At the r²SCAN level, a neutral Au vacancy (V_Au) in Ag6Au in R-3m (Au-rich limit) shows a formation energy E_f of 0.79 eV.

According to r²SCAN+U, a neutral vanadium vacancy (Vac_V) in SrV13O18 in P1 (1a site (0.92, 0.81, 0.49), V-rich conditions) has a formation energy E_f of 1.38 eV.

At the r²SCAN level, a neutral O vacancy (V_O) in Sr5(PO4)3F in P6_3/m (6h site at (0.54, 0.12, 0.25), O-rich conditions) shows a formation energy E_f of 5.20 eV.

According to r²SCAN, a neutral As vacancy (Vac_As) in V4As3 in C2/m (4i, frac. coords. 0.36 0 0.02, μ_As at the As-rich limit) has a formation energy E_f of 3.36 eV.

According to r²SCAN+rVV10, a neutral S vacancy in BaSn2S5 in Pccn (site 8e at 0.07 0.14 0.44, S-rich) has a formation energy E_f of 1.50 eV.

At the r²SCAN level, a neutral Zn vacancy (Vac_Zn) in brannerite-type ZnV2O6 (Zn-rich limit) shows a formation energy E_f of 6.54 eV.

According to r²SCAN, a neutral O vacancy (Vac_O) in Zn4V2O9 in P2_1 (2a site (0.22, 0.54, 0.23), O-rich conditions) has a formation energy E_f of 3.88 eV.

At the r²SCAN level, a neutral S vacancy (V_S) in alpha-LaS2 (4e site (0.5, 0.65, 0.4), under S-rich conditions) shows a formation energy E_f of 0.90 eV.

At the r²SCAN level, a neutral Cu vacancy (V_Cu) in BiCu3S4 in I-42m (Wyck. 2b, frac. coords. 0 0 0.5, Cu-rich environment) shows a formation energy E_f of 0.86 eV.

According to r²SCAN, a neutral Si vacancy in Gd2SiO5 in C2/c (Si-rich) has a formation energy E_f of 13.15 eV.

At the r²SCAN level, a neutral As vacancy (V_As) in SrAl2As2 in P6_3/mmc (As-rich limit) shows a formation energy E_f of 4.21 eV.

According to r²SCAN, a neutral Ba vacancy in Ba3YB9O18 in P63/m (site 2a at 0 0 0.25, Ba-rich) has a formation energy E_f of 11.76 eV.

According to r²SCAN+rVV10, a neutral Bi vacancy (V_Bi) in α-Bi2O2(SeO3) (Bi-rich growth conditions, 4c site at fractional coordinates (0.38, 0.25, 0.47)) has a formation energy E_f of 5.68 eV.

At the r²SCAN level, a neutral O vacancy (V_O) in NH4BPO4F in P2_13 (Wyck. 12b, frac. coords. 0.05 0.79 0.86, O-rich environment) shows a formation energy E_f of 4.23 eV.

At the r²SCAN level, a neutral B vacancy (V_B) in CsBC3ClF9 in P2_13 (B-rich limit) shows a formation energy E_f of 3.91 eV.

According to r²SCAN, a neutral Ti vacancy in BaSr3Ti4O12 in I4mm (Ti-rich) has a formation energy E_f of 13.97 eV.

At the r²SCAN level, a neutral Ir vacancy (V_Ir) in Sc3IrC4 in Immm (Ir-rich limit) shows a formation energy E_f of 2.43 eV.

At the r²SCAN level, a neutral Au vacancy in A15 Zr3Au in Pm-3n (Au-rich) shows a formation energy E_f of 4.41 eV.

At the r²SCAN+U level, a neutral Sr vacancy (Vac_Sr) in SrVO3 in P2_1/m (Sr-rich limit) shows a formation energy E_f of 6.18 eV.

According to r²SCAN, a neutral Al vacancy (V_Al) in TiAl2 in I4_1/amd (8e site (0, 0.25, 0.12), under Al-rich conditions) has a formation energy E_f of 2.03 eV.

According to r²SCAN, a neutral Ti vacancy (V_Ti) in Mg2Ti3O8 in P6_3mc (Ti-rich limit) has a formation energy E_f of 12.92 eV.

According to r²SCAN, a neutral Ni vacancy (V_Ni) in Ni2Ga3 in P-3m1 (Ni-rich limit) has a formation energy E_f of 1.22 eV.

According to r²SCAN, a neutral Rh vacancy (V_Rh) in FeRh4CuIn2 in P4/mmm (Rh-rich limit) has a formation energy E_f of 0.88 eV.

At the r²SCAN level, a neutral Fe vacancy (V_Fe) in Fe7Co2 in P-3m1 (1a site (0, 0, 0), Fe-rich conditions) shows a formation energy E_f of 1.63 eV.

At the r²SCAN+U+rVV10 level, a neutral P vacancy (V_P) in MoO(PO4) in P4/n (P-rich limit) shows a formation energy E_f of 7.61 eV.

At the r²SCAN level, a neutral N vacancy (V_N) in Mn3ZnN antiperovskite (N-rich limit) shows a formation energy E_f of 2.00 eV.

At the r²SCAN+rVV10 level, a neutral Te vacancy in Cd2TeSe in P3m1 (Te-rich) shows a formation energy E_f of 2.32 eV.

According to r²SCAN, a neutral N vacancy in LaFe2AsN in Cmcm (N-rich) has a formation energy E_f of 3.09 eV.

According to r²SCAN, a neutral C vacancy (Vac_C) in V2AlC MAX phase (C-rich limit) has a formation energy E_f of 2.54 eV.

At the r²SCAN level, a neutral Ta vacancy (V_Ta) in Li4Ta3NbO12 in R3 (3a site (0, 0, 0.89), Ta-rich conditions) shows a formation energy E_f of 14.92 eV.

At the r²SCAN+rVV10 level, a neutral Hg vacancy (V_Hg) in AgHg2InTe4 in I-42m (Hg-rich limit) shows a formation energy E_f of 0.95 eV.

At the r²SCAN level, a neutral Ni vacancy (Vac_Ni) in D022 VNi3 in I4/mmm (Wyck. 2b, frac. coords. 0 0 0.5, Ni-rich environment) shows a formation energy E_f of 1.66 eV.